When KCu₂Se₂ (I4/mmm, No. 139) (geometry optimized at the r²SCAN level) is calculated with r2SCAN + spin-orbit coupling + Boltzmann transport with a constant mean free path (remark: not checked against measurements), the transverse Lorentz-force magnetoresistance Δρ/ρ (mean over three axes, B × MFP = 100 T nm) is 0.91 %, the transverse Lorentz-force magnetoresistance Δρ/ρ (mean over three axes, B × MFP = 1000 T nm) is 41 %, the orbital Δρ∥/ρ0 averaged over three axes at Bℓ = 100 T·nm is 0.23 % and the orbital Δρ∥/ρ0 averaged over three axes at Bℓ = 1000 T·nm is 4.2 %.

When YCu₂Si₂ (I4/mmm, No. 139) (geometry optimized at the r²SCAN level) is calculated with r2SCAN + spin-orbit coupling + Boltzmann transport with a constant mean free path (remark: not checked against measurements), the transverse Lorentz-force magnetoresistance Δρ/ρ (mean over three axes, B × MFP = 100 T nm) is 0.73 %, the transverse Lorentz-force magnetoresistance Δρ/ρ (mean over three axes, B × MFP = 1000 T nm) is 23 %, the orbital Δρ∥/ρ0 averaged over three axes at Bℓ = 100 T·nm is 0.58 % and the orbital Δρ∥/ρ0 averaged over three axes at Bℓ = 1000 T·nm is 20 %.

When Ta3S2 (Aem2) (r2SCAN structure, axes c < a < b) is calculated with LAK + Boltzmann transport with a constant mean free path (remark: not checked against measurements; its Fermi surface is small, so slight doping could change this greatly), the transverse Lorentz-force magnetoresistance Δρ/ρ (mean over three axes, B × MFP = 100 T nm) is 5.4 %, the transverse Lorentz-force magnetoresistance Δρ/ρ (mean over three axes, B × MFP = 1000 T nm) is 170 %, the orbital Δρ∥/ρ0 averaged over three axes at Bℓ = 100 T·nm is 2.7 % and the orbital Δρ∥/ρ0 averaged over three axes at Bℓ = 1000 T·nm is 29 %.

We ran r2SCAN + spin-orbit coupling + Boltzmann transport with a constant mean free path on Y₂Zn₁₇ (R3̄m, No. 166) (geometry optimized at the r²SCAN level) (remark: not checked against measurements) and found that its transverse Lorentz-force magnetoresistance Δρ/ρ (mean over three axes, B × MFP = 100 T nm) is 4.4 %, its transverse Lorentz-force magnetoresistance Δρ/ρ (mean over three axes, B × MFP = 1000 T nm) is 97 %, its orbital Δρ∥/ρ0 averaged over three axes at Bℓ = 100 T·nm is 2.4 % and its orbital Δρ∥/ρ0 averaged over three axes at Bℓ = 1000 T·nm is 31 %.

We ran PBEsol + Boltzmann transport with a constant mean free path on LaPd (Cmcm) (r2SCAN structure, axes a < c < b) (remark: not checked against measurements) and found that its transverse Lorentz-force magnetoresistance Δρ/ρ (mean over three axes, B × MFP = 100 T nm) is 1.3 %, its transverse Lorentz-force magnetoresistance Δρ/ρ (mean over three axes, B × MFP = 1000 T nm) is 30 %, its orbital Δρ∥/ρ0 averaged over three axes at Bℓ = 100 T·nm is 0.72 % and its orbital Δρ∥/ρ0 averaged over three axes at Bℓ = 1000 T·nm is 18 %.

When YGa₂ (P6/mmm, No. 191) (geometry optimized at the r²SCAN level) is calculated with PBEsol + Boltzmann transport with a constant mean free path (remark: not checked against measurements; the lattice has imaginary phonons at 295 K in one or more functionals), the transverse Lorentz-force magnetoresistance Δρ/ρ (mean over three axes, B × MFP = 100 T nm) is 0.54 %, the transverse Lorentz-force magnetoresistance Δρ/ρ (mean over three axes, B × MFP = 1000 T nm) is 23 %, the orbital Δρ∥/ρ0 averaged over three axes at Bℓ = 100 T·nm is 0.25 % and the orbital Δρ∥/ρ0 averaged over three axes at Bℓ = 1000 T·nm is 13 %.

We ran HSE06 + Boltzmann transport with a constant mean free path on tungsten aluminum boride (Cmcm, No. 63) (structure optimized with r2SCAN, axes chosen so that b > a > c) (remark: not checked against measurements) and found that its transverse Lorentz-force magnetoresistance Δρ/ρ (mean over three axes, B × MFP = 100 T nm) is 2.7 %, its transverse Lorentz-force magnetoresistance Δρ/ρ (mean over three axes, B × MFP = 1000 T nm) is 72 %, its orbital Δρ∥/ρ0 averaged over three axes at Bℓ = 100 T·nm is 1.3 % and its orbital Δρ∥/ρ0 averaged over three axes at Bℓ = 1000 T·nm is 24 %.

When rock-salt lanthanum antimonide (geometry optimized at the r²SCAN level) is calculated with PBEsol + Boltzmann transport with a constant mean free path (remark: not checked against measurements; without dispersion, so weakly bound layers or chains may lie too far apart), the transverse Lorentz-force magnetoresistance Δρ/ρ (mean over three axes, B × MFP = 100 T nm) is 3.8 %, the transverse Lorentz-force magnetoresistance Δρ/ρ (mean over three axes, B × MFP = 1000 T nm) is 150 %, the orbital Δρ∥/ρ0 averaged over three axes at Bℓ = 100 T·nm is 0.36 % and the orbital Δρ∥/ρ0 averaged over three axes at Bℓ = 1000 T·nm is 2.9 %.

When Y₂AlGe₃ (Pnma, No. 62) (structure optimized with r2SCAN, axes chosen so that c > a > b) is calculated with LAK + Boltzmann transport with a constant mean free path (remark: not checked against measurements), the transverse Lorentz-force magnetoresistance Δρ/ρ (mean over three axes, B × MFP = 100 T nm) is 2.5 %, the transverse Lorentz-force magnetoresistance Δρ/ρ (mean over three axes, B × MFP = 1000 T nm) is 50 %, the orbital Δρ∥/ρ0 averaged over three axes at Bℓ = 100 T·nm is 1.1 % and the orbital Δρ∥/ρ0 averaged over three axes at Bℓ = 1000 T·nm is 21 %.

When C15 CuBe₂ (geometry optimized at the r²SCAN level) is calculated with r2SCAN + Boltzmann transport with a constant mean free path (remark: not checked against measurements), the transverse Lorentz-force magnetoresistance Δρ/ρ (mean over three axes, B × MFP = 100 T nm) is 1.3 %, the transverse Lorentz-force magnetoresistance Δρ/ρ (mean over three axes, B × MFP = 1000 T nm) is 38 %, the orbital Δρ∥/ρ0 averaged over three axes at Bℓ = 100 T·nm is 0.61 % and the orbital Δρ∥/ρ0 averaged over three axes at Bℓ = 1000 T·nm is 9.9 %.

When SrZn₂ (Imma, No. 74) (r2SCAN cell and atomic positions, with b > c > a) is calculated with r2SCAN + spin-orbit coupling + Boltzmann transport with a constant mean free path (remark: not checked against measurements), the transverse Lorentz-force magnetoresistance Δρ/ρ (mean over three axes, B × MFP = 100 T nm) is 3.0 %, the transverse Lorentz-force magnetoresistance Δρ/ρ (mean over three axes, B × MFP = 1000 T nm) is 71 %, the orbital Δρ∥/ρ0 averaged over three axes at Bℓ = 100 T·nm is 1.5 % and the orbital Δρ∥/ρ0 averaged over three axes at Bℓ = 1000 T·nm is 22 %.

We ran LAK + Boltzmann transport with a constant mean free path on Ca₃Al₂Si₂ (Immm, No. 71) (r²SCAN geometry, a < b < c setting) (remark: not checked against measurements) and found that its transverse Lorentz-force magnetoresistance Δρ/ρ (mean over three axes, B × MFP = 100 T nm) is 0.52 %, its transverse Lorentz-force magnetoresistance Δρ/ρ (mean over three axes, B × MFP = 1000 T nm) is 27 %, its orbital Δρ∥/ρ0 averaged over three axes at Bℓ = 100 T·nm is 0.29 % and its orbital Δρ∥/ρ0 averaged over three axes at Bℓ = 1000 T·nm is 11 %.

When rubidium hexabromoantimonate(IV) (Fm3̄m, No. 225) (geometry optimized at the r²SCAN level) is calculated with r2SCAN + Boltzmann transport with a constant mean free path (remark: not checked against measurements; without dispersion, so weakly bound layers or chains may lie too far apart), the transverse Lorentz-force magnetoresistance Δρ/ρ (mean over three axes, B × MFP = 100 T nm) is 0.23 %, the transverse Lorentz-force magnetoresistance Δρ/ρ (mean over three axes, B × MFP = 1000 T nm) is 15 %, the orbital Δρ∥/ρ0 averaged over three axes at Bℓ = 100 T·nm is 0.40 % and the orbital Δρ∥/ρ0 averaged over three axes at Bℓ = 1000 T·nm is 19 %.

When orthorhombic tantalum nickel selenide (r²SCAN geometry, a < b < c setting) is calculated with LAK + Boltzmann transport with a constant mean free path (remark: not checked against measurements; without dispersion, so weakly bound layers or chains may lie too far apart), the transverse Lorentz-force magnetoresistance Δρ/ρ (mean over three axes, B × MFP = 100 T nm) is 5.4 %, the transverse Lorentz-force magnetoresistance Δρ/ρ (mean over three axes, B × MFP = 1000 T nm) is 79 %, the orbital Δρ∥/ρ0 averaged over three axes at Bℓ = 100 T·nm is 2.5 % and the orbital Δρ∥/ρ0 averaged over three axes at Bℓ = 1000 T·nm is 18 %.

We ran PBEsol + Boltzmann transport with a constant mean free path on Ta₃Sb (Pm3̄n, No. 223) (geometry optimized at the r²SCAN level) (remark: not checked against measurements) and found that its transverse Lorentz-force magnetoresistance Δρ/ρ (mean over three axes, B × MFP = 100 T nm) is 4.0 %, its transverse Lorentz-force magnetoresistance Δρ/ρ (mean over three axes, B × MFP = 1000 T nm) is 92 %, its orbital Δρ∥/ρ0 averaged over three axes at Bℓ = 100 T·nm is 1.0 % and its orbital Δρ∥/ρ0 averaged over three axes at Bℓ = 1000 T·nm is 11 %.

When HfRhGe (Pnma) (r2SCAN structure, axes b < a < c) is calculated with PBEsol + Boltzmann transport with a constant mean free path (remark: not checked against measurements), the transverse Lorentz-force magnetoresistance Δρ/ρ (mean over three axes, B × MFP = 100 T nm) is 1.3 %, the transverse Lorentz-force magnetoresistance Δρ/ρ (mean over three axes, B × MFP = 1000 T nm) is 31 %, the orbital Δρ∥/ρ0 averaged over three axes at Bℓ = 100 T·nm is 0.57 % and the orbital Δρ∥/ρ0 averaged over three axes at Bℓ = 1000 T·nm is 15 %.

We ran LAK + Boltzmann transport with a constant mean free path on strontium triarsenide (C2/m, No. 12) (r2SCAN-relaxed structure, c < b < a) (remark: not checked against measurements; without dispersion, so weakly bound layers or chains may lie too far apart; its Fermi surface is small, so slight doping could change this greatly) and found that its transverse Lorentz-force magnetoresistance Δρ/ρ (mean over three axes, B × MFP = 100 T nm) is 13 %, its transverse Lorentz-force magnetoresistance Δρ/ρ (mean over three axes, B × MFP = 1000 T nm) is 440 %, its orbital Δρ∥/ρ0 averaged over three axes at Bℓ = 100 T·nm is 3.9 % and its orbital Δρ∥/ρ0 averaged over three axes at Bℓ = 1000 T·nm is 19 %.

When La₂Ni₂In (Pbam, No. 55) (structure optimized with r2SCAN, axes chosen so that b > a > c) is calculated with LAK + Boltzmann transport with a constant mean free path (remark: not checked against measurements), the transverse Lorentz-force magnetoresistance Δρ/ρ (mean over three axes, B × MFP = 100 T nm) is 4.3 %, the transverse Lorentz-force magnetoresistance Δρ/ρ (mean over three axes, B × MFP = 1000 T nm) is 80 %, the orbital Δρ∥/ρ0 averaged over three axes at Bℓ = 100 T·nm is 1.6 % and the orbital Δρ∥/ρ0 averaged over three axes at Bℓ = 1000 T·nm is 25 %.

When BaMgGe (P4/nmm) (r2SCAN structure) is calculated with HSE06 + Boltzmann transport with a constant mean free path (remark: not checked against measurements; its Fermi surface is small, so slight doping could change this greatly), the transverse Lorentz-force magnetoresistance Δρ/ρ (mean over three axes, B × MFP = 100 T nm) is 3.3 %, the transverse Lorentz-force magnetoresistance Δρ/ρ (mean over three axes, B × MFP = 1000 T nm) is 100 %, the orbital Δρ∥/ρ0 averaged over three axes at Bℓ = 100 T·nm is 0.80 % and the orbital Δρ∥/ρ0 averaged over three axes at Bℓ = 1000 T·nm is 5.4 %.

When Rh3P2 (P-4m2) (r2SCAN structure) is calculated with HSE06 + Boltzmann transport with a constant mean free path (remark: not checked against measurements; the lattice has imaginary phonons at 295 K in one or more functionals), the transverse Lorentz-force magnetoresistance Δρ/ρ (mean over three axes, B × MFP = 100 T nm) is 0.49 %, the transverse Lorentz-force magnetoresistance Δρ/ρ (mean over three axes, B × MFP = 1000 T nm) is 19 %, the orbital Δρ∥/ρ0 averaged over three axes at Bℓ = 100 T·nm is 0.24 % and the orbital Δρ∥/ρ0 averaged over three axes at Bℓ = 1000 T·nm is 9.7 %.

When NaPd3H2 (Cmmm) (r2SCAN structure, axes c < a < b) is calculated with PBEsol + Boltzmann transport with a constant mean free path (remark: not checked against measurements), the transverse Lorentz-force magnetoresistance Δρ/ρ (mean over three axes, B × MFP = 100 T nm) is 0.72 %, the transverse Lorentz-force magnetoresistance Δρ/ρ (mean over three axes, B × MFP = 1000 T nm) is 24 %, the orbital Δρ∥/ρ0 averaged over three axes at Bℓ = 100 T·nm is 0.41 % and the orbital Δρ∥/ρ0 averaged over three axes at Bℓ = 1000 T·nm is 10 %.

When CaPdSn (Pnma, No. 62) (structure optimized with r2SCAN, axes chosen so that c > a > b) is calculated with PBEsol + Boltzmann transport with a constant mean free path (remark: not checked against measurements), the transverse Lorentz-force magnetoresistance Δρ/ρ (mean over three axes, B × MFP = 100 T nm) is 2.0 %, the transverse Lorentz-force magnetoresistance Δρ/ρ (mean over three axes, B × MFP = 1000 T nm) is 40 %, the orbital Δρ∥/ρ0 averaged over three axes at Bℓ = 100 T·nm is 0.92 % and the orbital Δρ∥/ρ0 averaged over three axes at Bℓ = 1000 T·nm is 16 %.

When osmium disilicide (C2/m, No. 12) (crystal structure from r²SCAN, cell edges b, c, a in order of increasing length) is calculated with PBEsol + Boltzmann transport with a constant mean free path (remark: not checked against measurements; it has a gap, or nearly one, in some functional, so may be no metal), the transverse Lorentz-force magnetoresistance Δρ/ρ (mean over three axes, B × MFP = 100 T nm) is 1.0 %, the transverse Lorentz-force magnetoresistance Δρ/ρ (mean over three axes, B × MFP = 1000 T nm) is 61 %, the orbital Δρ∥/ρ0 averaged over three axes at Bℓ = 100 T·nm is 0.39 % and the orbital Δρ∥/ρ0 averaged over three axes at Bℓ = 1000 T·nm is 10 %.

When Zr₅Sb₃As (P6₃/mcm, No. 193) (geometry optimized at the r²SCAN level) is calculated with HSE06 + Boltzmann transport with a constant mean free path (remark: not checked against measurements), the transverse Lorentz-force magnetoresistance Δρ/ρ (mean over three axes, B × MFP = 100 T nm) is 4.9 %, the transverse Lorentz-force magnetoresistance Δρ/ρ (mean over three axes, B × MFP = 1000 T nm) is 98 %, the orbital Δρ∥/ρ0 averaged over three axes at Bℓ = 100 T·nm is 2.9 % and the orbital Δρ∥/ρ0 averaged over three axes at Bℓ = 1000 T·nm is 34 %.

We ran r2SCAN + spin-orbit coupling + Boltzmann transport with a constant mean free path on HfMo₂ (P6₃/mmc, No. 194) (geometry optimized at the r²SCAN level) (remark: not checked against measurements) and found that its transverse Lorentz-force magnetoresistance Δρ/ρ (mean over three axes, B × MFP = 100 T nm) is 3.3 %, its transverse Lorentz-force magnetoresistance Δρ/ρ (mean over three axes, B × MFP = 1000 T nm) is 68 %, its orbital Δρ∥/ρ0 averaged over three axes at Bℓ = 100 T·nm is 0.51 % and its orbital Δρ∥/ρ0 averaged over three axes at Bℓ = 1000 T·nm is 6.1 %.

We ran LAK + Boltzmann transport with a constant mean free path on CsCl-type HfRu (geometry optimized at the r²SCAN level) (remark: not checked against measurements) and found that its transverse Lorentz-force magnetoresistance Δρ/ρ (mean over three axes, B × MFP = 100 T nm) is 1.0 %, its transverse Lorentz-force magnetoresistance Δρ/ρ (mean over three axes, B × MFP = 1000 T nm) is 48 %, its orbital Δρ∥/ρ0 averaged over three axes at Bℓ = 100 T·nm is 0.060 % and its orbital Δρ∥/ρ0 averaged over three axes at Bℓ = 1000 T·nm is 0.94 %.

We ran LAK + Boltzmann transport with a constant mean free path on Au2Bi (Fd-3m) (r2SCAN structure) (remark: not checked against measurements) and found that its transverse Lorentz-force magnetoresistance Δρ/ρ (mean over three axes, B × MFP = 100 T nm) is 2.5 %, its transverse Lorentz-force magnetoresistance Δρ/ρ (mean over three axes, B × MFP = 1000 T nm) is 72 %, its orbital Δρ∥/ρ0 averaged over three axes at Bℓ = 100 T·nm is 1.1 % and its orbital Δρ∥/ρ0 averaged over three axes at Bℓ = 1000 T·nm is 11 %.

We ran r2SCAN + Boltzmann transport with a constant mean free path on YNi₂B₂ (C2/c, No. 15) (crystal structure from r²SCAN, cell edges b, c, a in order of increasing length) (remark: not checked against measurements) and found that its transverse Lorentz-force magnetoresistance Δρ/ρ (mean over three axes, B × MFP = 100 T nm) is 1.4 %, its transverse Lorentz-force magnetoresistance Δρ/ρ (mean over three axes, B × MFP = 1000 T nm) is 43 %, its orbital Δρ∥/ρ0 averaged over three axes at Bℓ = 100 T·nm is 0.66 % and its orbital Δρ∥/ρ0 averaged over three axes at Bℓ = 1000 T·nm is 18 %.

When CaPdPb (Pnma, No. 62) (structure optimized with r2SCAN, axes chosen so that c > a > b) is calculated with r2SCAN + Boltzmann transport with a constant mean free path (remark: not checked against measurements), the transverse Lorentz-force magnetoresistance Δρ/ρ (mean over three axes, B × MFP = 100 T nm) is 2.3 %, the transverse Lorentz-force magnetoresistance Δρ/ρ (mean over three axes, B × MFP = 1000 T nm) is 46 %, the orbital Δρ∥/ρ0 averaged over three axes at Bℓ = 100 T·nm is 0.80 % and the orbital Δρ∥/ρ0 averaged over three axes at Bℓ = 1000 T·nm is 15 %.

We ran r2SCAN + Boltzmann transport with a constant mean free path on β-ditantalum hydride (r²SCAN geometry, a < b < c setting) (remark: not checked against measurements) and found that its transverse Lorentz-force magnetoresistance Δρ/ρ (mean over three axes, B × MFP = 100 T nm) is 0.47 %, its transverse Lorentz-force magnetoresistance Δρ/ρ (mean over three axes, B × MFP = 1000 T nm) is 18 %, its orbital Δρ∥/ρ0 averaged over three axes at Bℓ = 100 T·nm is 0.17 % and its orbital Δρ∥/ρ0 averaged over three axes at Bℓ = 1000 T·nm is 7.5 %.

We ran r2SCAN + spin-orbit coupling + Boltzmann transport with a constant mean free path on polarite (Pd₂PbBi) (structure optimized with r2SCAN, axes chosen so that c > a > b) (remark: not checked against measurements) and found that its transverse Lorentz-force magnetoresistance Δρ/ρ (mean over three axes, B × MFP = 100 T nm) is 3.6 %, its transverse Lorentz-force magnetoresistance Δρ/ρ (mean over three axes, B × MFP = 1000 T nm) is 59 %, its orbital Δρ∥/ρ0 averaged over three axes at Bℓ = 100 T·nm is 1.5 % and its orbital Δρ∥/ρ0 averaged over three axes at Bℓ = 1000 T·nm is 20 %.

We ran PBEsol + Boltzmann transport with a constant mean free path on NaCl-type tin arsenide (geometry optimized at the r²SCAN level) (remark: not checked against measurements) and found that its transverse Lorentz-force magnetoresistance Δρ/ρ (mean over three axes, B × MFP = 100 T nm) is 0.28 %, its transverse Lorentz-force magnetoresistance Δρ/ρ (mean over three axes, B × MFP = 1000 T nm) is 10 %, its orbital Δρ∥/ρ0 averaged over three axes at Bℓ = 100 T·nm is 0.072 % and its orbital Δρ∥/ρ0 averaged over three axes at Bℓ = 1000 T·nm is 4.0 %.